Computed values

Formula & Space group & System & Functional & Remark & Result \\
\hline
ScPd6Sb (scandium palladium antimonide) & P4/mmm & biaxially strained by +1.2% in the (100) plane & r2SCAN & - & N(E) within ~0.2 eV of E_F 0.343 states/eV per atom; strain energy 3.832 meV per atom; average of the two in-plane principal stresses (tension taken as positive) 3.200 GPa \\
intermetallic Ti4W5 & P-3m1 & biaxially strained by +2% in the (10-10) plane & optB88-vdW & - & N(E) within ~0.2 eV of E_F 1.347 states/eV per atom \\
WNb2S4Se2 & P-6m2 & - & mBEEF & - & N(E) within ~0.2 eV of E_F 0.659 states/eV per atom \\
hcp Ru & - & biaxially strained by +1.6% in the (0001) plane & GW (G0W0@PBEsol) & - & N(E) within ~0.2 eV of E_F 0.770 states/eV per atom; ⟨v_F⟩ 6.588 10⁵ m/s \\
Nb4FeIr3 & I4/mmm & - & r2SCAN & - & N(E) within ~0.2 eV of E_F 0.990 states/eV per atom; shear modulus (VRH average) 76.22 GPa; aggregate Young's modulus Y (VRH) 208.3 GPa; elastic constant C11 306.9 GPa; elastic constant C12 243.4 GPa; elastic constant C13 207.1 GPa \\
Mg3Y3RhAgZn & P-6 & - & vdW-DF3-opt2 & doubtful & N(E) within ~0.2 eV of E_F 0.811 states/eV per atom \\
PbCd2SnSe4 & Pmmm & - & LDA & - & N(E) within ~0.2 eV of E_F 0.175 states/eV per atom \\
intermetallic LaBi2 & Cmmm & - & PBEsol & - & N(E) within ~0.2 eV of E_F 0.525 states/eV per atom; total energy with respect to the Cmcm structure 8.26 meV per atom \\